Computed values

We ran rev-vdW-DF2 on orthorhombic CdSn2ZnO4 (cadmium tin zinc oxide) (space group No. 44) (under 3 GPa) and found that its electron effective mass is 0.70 m0.
When orthorhombic Hf3TiO8 (hafnium titanium oxide) (space group No. 38) (same cell size and shape as Hf3ZrO8) is calculated with SCAN (remark: doubtful), the electron effective mass is 2.65 m0.
When trigonal ZnSiN2 (space group No. 156) is calculated with PBEsol, the electron effective mass is 0.25 m0.
We ran PBE on BaSrHfTiO6 (space group Cm) (remark: doubtful: the cell may not be fully relaxed) and found that its electron effective mass is 0.67 m0.
We ran PBEsol on anti-Ruddlesden-Popper Ca4Sb2O (+1.6% biaxial strain parallel to (001)) and found that its electron effective mass is 0.22 m0.
We ran revPBE on rhombohedral BiFe2AlO6 (bismuth iron aluminum oxide) (space group No. 146) and found that its electron effective mass is 1.71 m0.
We ran PBEsol on hexagonal SnC (tin carbide) (space group No. 186) and found that its electron effective mass is 0.09 m0.
When La4MgOS6 (space group P63mc) (+3% uniaxial strain along [0001]) is calculated with r2SCAN, the electron effective mass is 2.24 m0.
We ran PBEsol on half-Heusler TiNiGe and found that its electron effective mass is 0.88 m0.
When tetragonal Ba4PbHf5O15 (barium lead hafnium oxide) (space group No. 123) (same cell size and shape as Ba4PbTi5O15) is calculated with mBJ, the electron effective mass is 0.95 m0.
Measurements on ZnSe (zincblende, F-43m) at ambient pressure find an electron mass of 0.14 m_e. When wurtzite ZnSe (space group P63mc) (at 2 GPa) is calculated with r2SCAN, the electron effective mass is 0.13 m0.
When trigonal Ba2MgF6 (barium magnesium fluoride) (space group No. 164) is calculated with BLYP+D3(BJ), the electron effective mass is 0.49 m0.
We ran LDA on orthorhombic PbO (lead oxide) (space group No. 31) and found that its electron effective mass is 0.26 m0.
We ran LDA on YScGaN3 (space group P3m1) and found that its electron effective mass is 0.34 m0.
When As2STe2 (space group R3m) (on the lattice of Sb2STe2) is calculated with GLLB-SC, the electron effective mass is 0.15 m0.
We ran PBEsol on monoclinic Mg5ZnO6 (magnesium zinc oxide) (space group No. 12) (-1.2% biaxial strain parallel to (001)) and found that its electron effective mass is 0.34 m0.
We ran r2SCAN on an atomically thin sheet of YCl3 (yttrium chloride) and found that its electron effective mass is 1.89 m0.
When monoclinic LuScTa2Se8 (lutetium scandium tantalum selenide) (space group No. 8) (+1.5% biaxial strain parallel to (010)) is calculated with PBE, the electron effective mass is 0.57 m0.
When Pb3ZrTi2O9 (space group P4mm) (+2% biaxial strain in the (001) plane) is calculated with PBE, the electron effective mass is 0.84 m0.
When hexagonal In2Si3O9 (space group No. 193) is calculated with LDA, the electron effective mass is 0.38 m0.
When tetragonal BaZrO3 (barium zirconium oxide) (space group No. 140) (-1% [001] uniaxial strain) is calculated with r2SCAN, the electron effective mass is 0.51 m0.
We ran PBE on MgZn5O6 (space group R3) (-1% biaxial strain in the (0001) plane) and found that its electron effective mass is 0.20 m0.
We ran r2SCAN on monoclinic PbGe3S4 (space group No. 6) (same cell size and shape as PbGe3Se4) and found that its electron effective mass is 0.40 m0.
When orthorhombic AlB7As8 (space group No. 25) is calculated with optB88-vdW, the electron effective mass is 0.34 m0.